{"formula": "zinc-blende CdTe", "sg": "F-43m", "case": "(110) surface, 9.4 Å film", "xc": "DFT-LDA", "electron affinity [eV]": 4.1, "lab value": "CdTe (F-43m): electron affinity 4.28 eV (p-type)"}
{"formula": "SnTi2O6", "sg": "C2", "case": "Sb substitutional on Ti, 1-in-8 replacement", "xc": "WC", "M_tot per cell [μ_B]": 1, "largest single-site spin moment (m_max) [μ_B]": 0.205}
{"formula": "CuZn2GaS4", "sg": "I-42m", "xc": "DFT (PBE)", "formation enthalpy [eV/atom]": -0.7}
{"formula": "SiSn", "sg": "P3m1", "case": "neutral Si-on-Sn antisite defect (next to 4 Sn), 24 atoms/cell", "xc": "DFT (PBE)", "D(E) averaged from about 0.4 eV below to about 0.4 eV above EF [states/eV per atom]": 0.130}
{"formula": "rhombohedral boron nitride", "case": "2D sheet, 4 monolayers", "xc": "rev-vdW-DF2", "remark": "doubtful", "electron affinity [eV]": 2.0, "lab value": "BN (cubic, F-43m): electron affinity -0.3 eV"}
{"formula": "HfSnO4", "sg": "Pmma", "xc": "RPBE", "remark": "doubtful: it includes the strain energy of another functional's geometry", "formation enthalpy [eV/atom]": -2.2}
{"formula": "SnSi2CGe2", "sg": "P3m1", "xc": "DFT (PBEsol)", "elastic modulus C44 [GPa]": 49.73, "Poisson's ratio (Voigt–Reuss–Hill average)": 0.239, "empirically predicted hardness HV [GPa]": 8.600, "vL (polycrystal) [km/s]": 5.929, "polycrystalline shear wave velocity [km/s]": 3.473, "elastic-constant Debye temperature TD [K]": 426.1}
{"formula": "CoNiCu", "sg": "I4mm", "case": "(110) face, 3.5 Å thick film", "xc": "DFT (PBEsol)", "mean NN distance [Å]": 2.346, "height difference between the highest and lowest nuclei in the film [Å]": 1.756, "minimum interatomic distance [Å]": 2.284}